PtRhGe (F-43m)
functional: r2SCAN meta-GGA
volume: 15.9 Å³/atom

Be2BPN4 (I-42m), (112) facet
functional: r2SCAN meta-GGA
remark: may be polar
surface energy: 2.79 J/m2

GeWO4 (Cc)
functional: r2SCAN meta-GGA
density: 6.77 g/cm³
energy above competing phases: 65 meV/atom
cohesive energy: 5.81 eV/atom

GdIn6GaSe20 (P1), (001) surface
functional: r2SCAN+rVV10
surface energy: 0.22 J/m2

Sn4Ca24O31S (P4mm)
functional: r2SCANh
volume: 14.6 Å³/atom

Bi5Ni4Sc4Y2K3Se2 (R3m)
functional: r2SCAN+rVV10
computed band gap: 0.00 eV

Pd6SiAs (Pmc21), (010) surface
functional: r2SCAN meta-GGA
surface energy: 1.34 J/m2

Pt3Ni (P63/mmc)
functional: r2SCAN meta-GGA
formation energy: -0.03 eV/atom